First-principles data

Zn2SiS4 in I-42m, T = 600 K by r2SCAN => median free path (heat carriers) 78 nm, median speed (heat carriers) 2.9 km/s, median lifetime (heat carriers) 21 ps
Ac2NI2Cl in Ibam, at 300 K by r²SCAN+rVV10 => median free path (heat carriers) 8.5 nm, median speed (heat carriers) 1.6 km/s, median lifetime (heat carriers) 7.1 ps
ZnGaAlSe4 in I-4, at 600 K by r2SCAN => median free path (heat carriers) 57 nm, median speed (heat carriers) 2.2 km/s, median lifetime (heat carriers) 23 ps
NZP-type RbTi2(PO4)3, T = 600 K by r2SCAN => median free path (heat carriers) 0.94 nm, median speed (heat carriers) 2.3 km/s, median lifetime (heat carriers) 0.43 ps
dilithium oxide in P4_2/mnm, T = 300 K by r2SCAN => median free path (heat carriers) 13 nm, median speed (heat carriers) 5.4 km/s, median lifetime (heat carriers) 2.3 ps
ordered Sr0.75Ca0.25S in Cmmm, T = 600 K by r²SCAN+rVV10 => median free path (heat carriers) 29 nm, median speed (heat carriers) 2.7 km/s, median lifetime (heat carriers) 9.8 ps
chalcopyrite Ga0.5Al0.5N, T = 600 K by r2SCAN => median free path (heat carriers) 150 nm, median speed (heat carriers) 4.9 km/s, median lifetime (heat carriers) 28 ps
Zn2Al3CrO8 in R-3m, T = 300 K by r²SCAN+U => median free path (heat carriers) 130 nm, median speed (heat carriers) 4.4 km/s, median lifetime (heat carriers) 27 ps
Ni5O8 in R-3m, T = 600 K by r²SCAN+U => median free path (heat carriers) 30 nm, median speed (heat carriers) 4.0 km/s, median lifetime (heat carriers) 6.5 ps
Na6CoS4 in P63mc, at 300 K by r2SCAN => median free path (heat carriers) 17 nm, median speed (heat carriers) 2.5 km/s, median lifetime (heat carriers) 6.1 ps
Li4Be3(PO4)3Br sodalite, T = 300 K by r2SCAN => median free path (heat carriers) 130 nm, median speed (heat carriers) 3.5 km/s, median lifetime (heat carriers) 24 ps
CaLa2HfO6 in P21/c, at 300 K by r2SCAN => median free path (heat carriers) 33 nm, median speed (heat carriers) 2.9 km/s, median lifetime (heat carriers) 11 ps
Ag2F5 in P-1, T = 300 K by r2SCAN => median free path (heat carriers) 3.5 nm, median speed (heat carriers) 1.6 km/s, median lifetime (heat carriers) 2.4 ps
La3PdO6 in R-3, at 300 K by r2SCAN => median free path (heat carriers) 74 nm, median speed (heat carriers) 2.7 km/s, median lifetime (heat carriers) 20 ps
K2GeAs2 in Ibam, T = 300 K by r²SCAN+rVV10 => median free path (heat carriers) 17 nm, median speed (heat carriers) 2.0 km/s, median lifetime (heat carriers) 6.6 ps
Gd2IrO6 in P2_12_12_1, T = 300 K by r2SCAN => median free path (heat carriers) 65 nm, median speed (heat carriers) 2.4 km/s, median lifetime (heat carriers) 24 ps
Na2PtSe2 in Cmc2_1, T = 300 K by r2SCAN => median free path (heat carriers) 11 nm, median speed (heat carriers) 2.1 km/s, median lifetime (heat carriers) 4.6 ps
BaMg2Ga2N4 in Cm, T = 600 K by r2SCAN => median free path (heat carriers) 35 nm, median speed (heat carriers) 3.3 km/s, median lifetime (heat carriers) 9.0 ps
In2TeSe2 in C2/m, T = 300 K by r²SCAN+rVV10 => median free path (heat carriers) 11 nm, median speed (heat carriers) 1.5 km/s, median lifetime (heat carriers) 6.1 ps
Cu2ZrTe2S in C2/m, T = 300 K by r2SCAN => median free path (heat carriers) 61 nm, median speed (heat carriers) 1.9 km/s, median lifetime (heat carriers) 31 ps
Cs4BiSbCl12 in I4_1/amd, T = 300 K by r²SCAN+rVV10 => median free path (heat carriers) 11 nm, median speed (heat carriers) 1.3 km/s, median lifetime (heat carriers) 7.3 ps
B2 cobalt monosilicide, T = 300 K by r2SCAN (remark: These force constants put the top of the spectrum at 397 cm⁻¹, where frozen waves give 421, so the fit is doubtful) => median free path (heat carriers) 9.6 nm, median speed (heat carriers) 3.1 km/s, median lifetime (heat carriers) 2.6 ps
pyrite-type plumbic oxide, T = 600 K by r2SCAN => median free path (heat carriers) 3.3 nm, median speed (heat carriers) 2.1 km/s, median lifetime (heat carriers) 1.8 ps
AgCrSnSe2S2 in Imm2, T = 600 K by r2SCAN => median free path (heat carriers) 26 nm, median speed (heat carriers) 2.0 km/s, median lifetime (heat carriers) 11 ps